First-principles data

Formula  Space group  Case  Functional  Result
monoclinic Ti2NbC2  C2/c, #15  (10-1) slab  DFT-r2SCAN  vacuum work function 3.84 eV
monoclinic MgNiP2O7  Cc, #9  -  r²SCAN+U  piezoelectric coefficient e_33 along the direction of its maximum 1.28 C/m²; d_h 2.1 pC/N